{"formula": "CaAu2GeS2Se2", "sg": "P21212, no. 18", "xc": "r2SCAN meta-GGA", "enthalpy of formation [eV per atom]": -0.7}